Q: What does HSE06 hybrid DFT give for the Se_O defect in monoclinic zirconia (charge +1, spin 1/2, on the O site with 3 Zr at a mean 2.09 Å, about C1 symmetry, nucleus: O with 3 Zr at 2.09 to 2.18 Å, 3.04 Å from the atom with the most spin) (remark: this charge is never the stable one)?
A: The smallest-magnitude principal value of the ¹⁷O hyperfine tensor is -3.07 MHz, the principal component of A(¹⁷O) with the second-largest magnitude is -3.11 MHz, the largest-magnitude principal value of the ¹⁷O hyperfine tensor is -14.8 MHz and the core-polarisation term of the isotropic ¹⁷O HFCC is 3.04 MHz.

Task: estimate the HSE06 hybrid DFT result for Nb on Hf's site next to a vacancy of O in monoclinic HfO2 in P21/c (charge -1, spin 1, on the O site with 4 Hf at a mean 2.20 Å, about C1 symmetry, nucleus: O with 2 Hf at 2.00 to 2.07 Å and 1 Nb at 2.14 Å, 2.14 Å from the atom with the most spin).
Answer: smallest-magnitude principal value of the ¹⁷O hyperfine tensor -1.47 MHz, principal component of A(¹⁷O) with the second-largest magnitude 3.01 MHz, largest-magnitude principal value of the ¹⁷O hyperfine tensor 5.55 MHz and core-polarisation term of the isotropic ¹⁷O HFCC 1.54 MHz

Q: What does HSE06 hybrid DFT give for Hf_Al–Zr_Al in corundum (alumina) (charge -1, spin 1/2, about C1 symmetry, nucleus: O with 2 Al at 1.74 to 1.84 Å, 1 Hf at 2.07 Å and 1 Zr at 2.14 Å, 2.14 Å from the atom with the most spin)?
A: The smallest-magnitude principal value of the ¹⁷O hyperfine tensor is 4.63 MHz, the principal component of A(¹⁷O) with the second-largest magnitude is 5.01 MHz, the largest-magnitude principal value of the ¹⁷O hyperfine tensor is -6.28 MHz and the core-polarisation term of the isotropic ¹⁷O HFCC is 2.59 MHz.